| Compound | Space group | Method | Result |
|---|---|---|---|
| LiPd2Al | Fm-3m | DFT-r2SCAN | width of the hyperbolic range of photon energy 0.00 eV; chroma C* 8; lightness L* 82; redness a* 2; yellowness b* 8; least plasma energy over polarisations 7.37 eV |
| TaI5 | Pnma, no. 62 | DFT-r2SCAN | field gradient Vzz at I -41.81 10²¹ V/m²; asymmetry η of the gradient at I 0.30; frequency of ¹²⁷I's highest NQR line 205.2 MHz |